Calculated properties

At the PET-OMat-S (machine-learned potential) level, Ba₆Na₂PN (P-3m1) shows a volume of 49.1 Å³ per atom.